Calculated properties

- Gd2MgTe4 (space group Imma): r2SCAN (remark: the magnetic order is undecided) largest atomic moment 7.03 μB, magnetisation 0.00 T, lead of parallel spins over the best other order -1 meV per magnetic atom
- tetragonal Fe2Cu2Sr2Ba2O9 (space group No. 123): r2SCAN largest atomic moment 3.47 μB, magnetisation 0.00 T, lead of parallel spins over the best other order -153 meV per magnetic atom
- hexagonal lithium manganese antimonide LiMn6Sb6 (space group No. 189): r2SCAN largest atomic moment 3.94 μB, magnetisation 0.99 T, size of the spin polarisation at Fermi level 8 %, lead of parallel spins over the best other order 62 meV per magnetic atom
- cubic tantalum iron cobalt silicide TaFeCoSi (space group No. 216): r2SCAN largest atomic moment 1.23 μB, magnetisation 0.47 T, size of the spin polarisation at Fermi level 100 %, lead of parallel spins over the best other order 116 meV per magnetic atom
- monoclinic sodium chromium molybdenum oxide Na3Cr2MoO6 (space group No. 12): r2SCAN (remark: the magnetic order is undecided) largest atomic moment 2.38 μB, magnetisation 0.28 T, lead of parallel spins over the best other order -140 meV per magnetic atom
- cubic copper oxide Cu3O4 (space group No. 225): r2SCAN largest atomic moment 0.20 μB, magnetisation 0.13 T, size of the spin polarisation at Fermi level 65 %, lead of parallel spins over the best other order 5 meV per magnetic atom
- monoclinic potassium mercury iron oxide K2HgFe2O5 (space group No. 13): r²SCAN+U largest atomic moment 3.67 μB, magnetisation 0.00 T, lead of parallel spins over the best other order -243 meV per magnetic atom
- cubic copper chloride Cu3Cl4 (space group No. 215): r2SCAN largest atomic moment 0.25 μB, magnetisation 0.08 T, size of the spin polarisation at Fermi level 85 %, lead of parallel spins over the best other order 5.5 meV per magnetic atom
- orthorhombic magnesium iron phosphide MgFe2P2 (space group No. 57): PBEsol largest atomic moment 1.09 μB, magnetisation 0.00 T, size of the spin polarisation at Fermi level 0.0 %, lead of parallel spins over the best other order -21 meV per magnetic atom
- tetragonal potassium chromium selenide KCrSe (space group No. 129): r2SCAN largest atomic moment 3.85 μB, magnetisation 0.00 T, size of the spin polarisation at Fermi level 0.0 %, lead of parallel spins over the best other order -388 meV per magnetic atom
- triclinic rubidium iron uranium oxide Rb2Fe3U2O10 (space group No. 1): PBEsol (remark: the magnetic order is undecided) largest atomic moment 3.22 μB, magnetisation 0.19 T, size of the spin polarisation at Fermi level 44 %, lead of parallel spins over the best other order -80 meV per magnetic atom
- rhombohedral chromium fluoride CrF3 (space group No. 167): r²SCAN+U+rVV10 largest atomic moment 2.39 μB, magnetisation 0.00 T, lead of parallel spins over the best other order -4.4 meV per magnetic atom [measured: ordered moment 3 μB (rhombohedral VF3 type, for Cr, neutron diffraction)]
- hexagonal intermetallic LaPt2 (space group No. 191): r2SCAN (remark: the magnetic order is undecided) largest atomic moment 0.14 μB, magnetisation 0.05 T, size of the spin polarisation at Fermi level 18 %, lead of parallel spins over the best other order 2 meV per magnetic atom
- V2RhSb3 (space group R-3c): r2SCAN largest atomic moment 2.05 μB, magnetisation 0.44 T, size of the spin polarisation at Fermi level 10 %, lead of parallel spins over the best other order 4 meV per magnetic atom
- tetragonal cerium platinum silicide CePtSi3 (space group No. 107): r2SCAN largest atomic moment 0.91 μB, magnetisation 0.12 T, size of the spin polarisation at Fermi level 43 %, lead of parallel spins over the best other order 3 meV per magnetic atom
- Na2MnCl6 (space group P21/c): r²SCAN+U largest atomic moment 3.18 μB, magnetisation 0.17 T, lead of parallel spins over the best other order 2 meV per magnetic atom
- tetragonal lithium iron chromium oxide Li2FeCrO4 (space group No. 119): r²SCAN+U largest atomic moment 3.94 μB, magnetisation 0.00 T, lead of parallel spins over the best other order -129 meV per magnetic atom
- monoclinic GdOHS (space group No. 11): r²SCAN+rVV10 largest atomic moment 6.89 μB, magnetisation 0.00 T, lead of parallel spins over the best other order -3 meV per magnetic atom
- monoclinic lithium nickel iron fluoride Li2NiFe3F12 (space group No. 3): HSE06 largest atomic moment 4.12 μB, magnetisation 0.69 T, lead of parallel spins over the best other order -23 meV per magnetic atom
- rhombohedral potassium chromium oxide KCrO2 (space group No. 166): PBE largest atomic moment 2.38 μB, magnetisation 0.00 T, lead of parallel spins over the best other order -24 meV per magnetic atom
- monoclinic nickel cobalt telluride Ni2CoTe2 (space group No. 11): PBE largest atomic moment 1.01 μB, magnetisation 0.17 T, size of the spin polarisation at Fermi level 1 %, lead of parallel spins over the best other order 6.8 meV per magnetic atom
- orthorhombic cadmium cobalt oxide Cd2CoO4 (space group No. 70): r²SCAN+U largest atomic moment 2.98 μB, magnetisation 0.00 T, lead of parallel spins over the best other order -45 meV per magnetic atom
- cubic lanthanum telluride LaTe (space group No. 221): PBE largest atomic moment 0.25 μB, magnetisation 0.09 T, size of the spin polarisation at Fermi level 9 %, lead of parallel spins over the best other order 14.9 meV per magnetic atom
- tetragonal europium copper phosphide EuCuP (space group No. 109): r2SCAN largest atomic moment 6.75 μB, magnetisation 1.41 T, size of the spin polarisation at Fermi level 100 %, lead of parallel spins over the best other order 31 meV per magnetic atom
- orthorhombic iron oxide Fe2O3 (space group No. 62): PBE largest atomic moment 3.11 μB, magnetisation 0.00 T, lead of parallel spins over the best other order -658 meV per magnetic atom [measured: Fe2O3 (maghemite (γ), inverse spinel, Fd-3m): saturation magnetisation 0.522 T; Fe2O3 (α, corundum, R-3c): ordered moment 5 μB (for Fe, approximate, neutron diffraction)]
- triclinic NiCs4O2Br3 (space group No. 2): r²SCAN+U (remark: the magnetic order is undecided) largest atomic moment 0.82 μB, magnetisation 0.03 T, lead of parallel spins over the best other order 0.0 meV per magnetic atom
- orthorhombic aluminum chromium tungsten oxide AlCr2WO8 (space group No. 44): PBE+U largest atomic moment 2.32 μB, magnetisation 0.47 T, lead of parallel spins over the best other order 5 meV per magnetic atom
- tetragonal cobalt iodide CoI6 (space group No. 88): r²SCAN+U largest atomic moment 2.59 μB, magnetisation 0.00 T, lead of parallel spins over the best other order -1 meV per magnetic atom
- triclinic manganese hafnium tantalum oxide MnHfTa2O6 (space group No. 1): PBE largest atomic moment 3.01 μB, magnetisation 0.30 T, size of the spin polarisation at Fermi level 32 %, lead of parallel spins over the best other order 7 meV per magnetic atom
- tetragonal Co2O5P (space group No. 91): r2SCAN largest atomic moment 2.77 μB, magnetisation 0.00 T, lead of parallel spins over the best other order -125 meV per magnetic atom
- VF2 (space group P21212): r²SCAN+U (remark: the magnetic order is undecided) largest atomic moment 2.29 μB, magnetisation 0.00 T, lead of parallel spins over the best other order -29 meV per magnetic atom
- hexagonal lanthanum cobalt iodide La2Co2I (space group No. 194): r2SCAN (remark: the magnetic order is undecided) largest atomic moment 1.72 μB, magnetisation 0.22 T, size of the spin polarisation at Fermi level 38 %, lead of parallel spins over the best other order 2 meV per magnetic atom